Computed values

Formula, Case, Functional, Remark, Result
the gas-phase reaction CH3CH2SH + Si(O)(OSiH3)3 → CH2CH2SH + Si(OH)(OSiH3)3, "second reactant: a molecular model of a non-bridging oxygen, which is an Si-O radical; surface modeled: silica", transition-state theory with Eckart tunneling on PW6B95-D3(BJ)//ωB97X-D3(BJ), "not checked against measurements; overstated, as the saddle lies below the reactants", log10 k_HPL at 100 °C (k in cm³/molecule/s) -13.8; log10 k_HPL at 200 °C (k in cm³/molecule/s) -14.5; log10 k_HPL at 300 °C (k in cm³/molecule/s) -14.8; log10 k_HPL at 400 °C (k in cm³/molecule/s) -15.1
ZrCl3 + SiCl4 abstraction channel of the gas-phase ZrCl4 + SiCl3 reaction, -, transition-state theory with Eckart tunneling on r2SCAN-D4//ωB97X-D3(BJ), not checked against measurements, log10 k_HPL at 100 °C (k in cm³/molecule/s) -18.0; log10 k_HPL at 200 °C (k in cm³/molecule/s) -17.4; log10 k_HPL at 300 °C (k in cm³/molecule/s) -16.9; log10 k_HPL at 400 °C (k in cm³/molecule/s) -16.6
gas-phase reaction CH3CH2SH + cyclo[OSiH2OSiH2OSiH2] → CH3CH2SSiH2OSiH2OSiH2OH, second reactant: a molecular model of a siloxane ring of three Si; surface modeled: silica, transition-state theory with Eckart tunneling on r2SCAN-D4//ωB97X-D3(BJ), not checked against measurements, log10 k_HPL at 100 °C (k in cm³/molecule/s) -31.9; log10 k_HPL at 200 °C (k in cm³/molecule/s) -28.3; log10 k_HPL at 300 °C (k in cm³/molecule/s) -25.9; log10 k_HPL at 400 °C (k in cm³/molecule/s) -24.2
the gas-phase reaction HfCpCl3 + Si(NH2)4 → Hf(NH2)CpCl2 + SiCl(NH2)3, second reactant: a molecular model of an amino group; surface modeled: silicon nitride, transition-state theory with Eckart tunneling on r2SCAN-D4//ωB97X-D3(BJ), "not checked against measurements; the pair has a much lower bound form, so the molecule may stay on the site instead; another of the model's groups binds in the highest saddle, which may lie too low; overstated, as the saddle lies below the reactants", log10 k_HPL at 100 °C (k in cm³/molecule/s) -15.6; log10 k_HPL at 200 °C (k in cm³/molecule/s) -15.9; log10 k_HPL at 300 °C (k in cm³/molecule/s) -16.1; log10 k_HPL at 400 °C (k in cm³/molecule/s) -16.2
silyl-transfer reaction GeCl4 + SiHCl3 → GeCl3SiCl3 + HCl in the gas phase, -, transition-state theory with Eckart tunneling on r2SCAN-D4//ωB97X-D3(BJ), not checked against measurements, log10 k_HPL at 100 °C (k in cm³/molecule/s) -47.5; log10 k_HPL at 200 °C (k in cm³/molecule/s) -40.6; log10 k_HPL at 300 °C (k in cm³/molecule/s) -36.0; log10 k_HPL at 400 °C (k in cm³/molecule/s) -32.7
gas-phase NH3 activation by NiCl2 through oxidative addition to yield NiH(NH2)Cl2, -, transition-state theory with Eckart tunneling on ωB97M-V//ωB97X-D3(BJ) (ωB97X-V for some structures), "this method missed its lab check on rates; needs a change of spin, so may be far slower; may be far slower at low pressure; the pair may be trapped as a complex", log10 of the high-pressure-limit rate constant (cm³ molecule⁻¹ s⁻¹) for the singlet pathway at 100 °C -44.0; log10 of the high-pressure-limit rate constant (cm³ molecule⁻¹ s⁻¹) for the singlet pathway at 200 °C -37.4; log10 of the high-pressure-limit rate constant (cm³ molecule⁻¹ s⁻¹) for the singlet pathway at 300 °C -33.0; log10 of the high-pressure-limit rate constant (cm³ molecule⁻¹ s⁻¹) for the singlet pathway at 400 °C -29.9
the gas-phase reaction MoO2Br2 + Si(OCH3)(OSiH3)3 → MoO2(OSi(OSiH3)3)Br + CH3Br, second reactant: a molecular model of a methoxy group; surface modeled: silica, transition-state theory with Eckart tunneling on r2SCAN-D4//ωB97X-D3(BJ), not checked against measurements, log10 k_HPL at 100 °C (k in cm³/molecule/s) -42.6; log10 k_HPL at 200 °C (k in cm³/molecule/s) -37.2; log10 k_HPL at 300 °C (k in cm³/molecule/s) -33.7; log10 k_HPL at 400 °C (k in cm³/molecule/s) -31.1
bimolecular gas-phase exchange Ga(CH3)3 + TiCl4 → Ga(CH3)2Cl + Ti(CH3)Cl3, -, transition-state theory with Eckart tunneling on PBE0-D3(BJ)//ωB97X-D3(BJ), not checked against measurements; a lower saddle may exist, log10 k_HPL at 100 °C (k in cm³/molecule/s) -16.8; log10 k_HPL at 200 °C (k in cm³/molecule/s) -16.5; log10 k_HPL at 300 °C (k in cm³/molecule/s) -16.3; log10 k_HPL at 400 °C (k in cm³/molecule/s) -16.1